Simulation summary

orthorhombic TiCrAs [Pnma], double counting: fixed, bands: pbesol, kelvin: 600; PBEsol+DMFT at 600 K with a fixed double counting, paramagnetic; E_g (DMFT, paramagnetic) 0.0 eV; mass renormalisation factor within DMFT 2.60; γ_DMFT per f.u. 22.9 mJ/(mol K²); maximum persistent local moment μ_loc (one Cartesian component, paramagnetic DMFT) 1.50 μ_B; largest instantaneous local magnetic moment along one axis from DMFT 2.49 μ_B
B4AsP3 [P-43m]; r2SCAN+rVV10; bulk modulus B 164 GPa
SrHoCuFeO5 [P4mm], (101) surface; r2SCAN+U (remark: may be polar); surface energy 1.1 J/m2
Hf2ZrNi9 [P63/mmc]; r2SCAN meta-GGA; shear modulus 83 GPa; Young's modulus 217 GPa